First-principles data

r2SCAN meta-GGA run on PtAgCuZn, (110)-oriented slab, about 9 Å thick (on the ordered crystal's own axes), with Au for the outermost Ag finished: mean density of states in a window of roughly ±0.2 eV centred on EF = 0.359 states/eV per atom
DFT (PBEsol) run on TaWS2Se2 (Pm) finished: mean density of states in a window of roughly ±0.2 eV centred on EF = 0.456 states/eV per atom